Compound  Space group  Case  Theory  Remark  Result  experiment
Nb$_{3}$SbP$_{6}$O$_{24}$  No. 146  -  r2SCAN  signs depend on the cell's orientation  lattice contribution to the linear electro-optic coefficient r$_{33}$ -2.35 pm/V; lattice contribution to the linear electro-optic coefficient r$_{22}$ 0.15 pm/V; lattice contribution to the linear electro-optic coefficient r$_{41}$ -1.04 pm/V; lattice contribution to the linear electro-optic coefficient r$_{11}$ 0.59 pm/V; lattice contribution to the linear electro-optic coefficient r$_{13}$ -0.92 pm/V; lattice contribution to the linear electro-optic coefficient r$_{51}$ -0.64 pm/V  -
monosodium phosphoramidate (NaPO$_{3}$NH$_{3}$)  No. 173  n-type carriers  HSE06 + SOC  -  maximum PF/τ at 300 K 3.0 ×10¹⁰ W/(m K² s); maximum PF/τ at 600 K 8.3 ×10¹⁰ W/(m K² s); maximum PF/τ at 900 K 15 ×10¹⁰ W/(m K² s)  -
lanthanum borogermanate stillwellite  No. 144  -  r2SCAN  -  a-axis CTE at 300 K 1.3 10⁻⁶/K; thermal expansion coefficient along the b axis at 300 K 1.3 10⁻⁶/K; coefficient of thermal expansion (CTE) in the c direction at 300 K 10.2 10⁻⁶/K  -
Bi3AsS6  P21/m  -  r2SCAN+rVV10  -  per cent change in a-axis length for a unit-cell volume change of 1 per cent 0.28; percentage b-axis strain at 1% volumetric strain 0.17; axial strain ε$_{c}$ (%) at a volume strain of 1% 0.53  -
Cs$_{2}$KMnC$_{6}$N$_{6}$  No. 14  -  r2SCAN  -  vibrational Helmholtz free energy at 50 K 86 meV/atom; vibrational Helmholtz free energy at 100 K 81 meV/atom; vibrational Helmholtz free energy at 200 K 63 meV/atom; vibrational Helmholtz free energy at 298 K 37 meV/atom; vibrational Helmholtz free energy at 600 K -79 meV/atom; vibrational Helmholtz free energy at 1000 K -285 meV/atom  -
CuBa$_{2}$O$_{2}$F  No. 166  -  r2SCAN  -  u$_{rms}$,∥c(F, 298 K) 0.141 Å; rms displacement of F perpendicular to c at 298 K 0.180 Å  -
Ag$_{4}$Mg$_{2}$YLa  No. 166  -  r2SCAN  -  ρ(300 K) 38.0 uOhm cm  -
BPSe$_{4}$  No. 82  -  r2SCAN  -  largest electro-optic tensor element r$_{ij}$ 5.38 pm/V; largest product of the cubed refractive index and the Pockels coefficient 100 pm/V; highest n³r normalized by the relative permittivity in the field direction 11.8 pm/V  -
Cd$_{2}$HgSeS$_{2}$  No. 36  -  r2SCAN and r2SCAN+rVV10  -  refractive index n$_{a}$ (E ∥ a) 2.601; index of refraction for b-polarized light 2.601; refractive index n$_{c}$ (E ∥ c) 2.622  -
Fe$_{5}$Si  No. 164  -  r2SCAN  -  centroid of the Fe-projected phonon DOS 229 1/cm; centroid of the Si-projected phonon DOS 264 1/cm  -
Sn$_{2}$HfBa$_{3}$O$_{9}$  No. 164  at T = 600 K  r2SCAN  -  phonon frequency below which 50% of the heat is carried for a grain size of 100 nm 86 1/cm; phonon frequency below which 90% of the heat is carried for a grain size of 100 nm 303 1/cm  -
SnMnLaCaO$_{6}$  No. 1  -  r2SCAN+U and HSE06  -  ν of the strongest IR band 591 1/cm; intensity of the strongest IR band 761 km/mol; ΣI_IR 8808 km/mol; highest polar LO phonon frequency 718 1/cm  -
GaFe  No. 166  at T = 300 K  r2SCAN  -  phonon frequency below which 50% of the heat is carried 51 1/cm; phonon frequency below which 90% of the heat is carried 146 1/cm  -
GeSe2  Ibam  -  HSE06  -  high-frequency dielectric constant 5.50; RI 2.34; birefringence 0.570; reflectance in the transparent region below the gap 0.162; optical polarizability 12.5 Å³ per formula unit  GeSe2 (phase not stated): refractive index = 2.65 (at 589 nm, least principal value)
Hf$_{2}$La$_{2}$O$_{5}$S$_{2}$  No. 139  -  r2SCAN  -  E$_{coh}$ with spin-orbit coupling 7.06 eV atom⁻¹  -
ordered Sr$_{0.5}$Ca$_{0.5}$SnO$_{3}$  No. 26  -  r2SCAN  signs depend on the cell's orientation  piezoelectric charge coefficient d15 -2.2 pC/N; piezoelectric charge coefficient d24 -2.2 pC/N; piezoelectric charge coefficient d31 -0.2 pC/N; piezoelectric charge coefficient d32 0.1 pC/N; piezoelectric charge coefficient d33 0.0 pC/N  -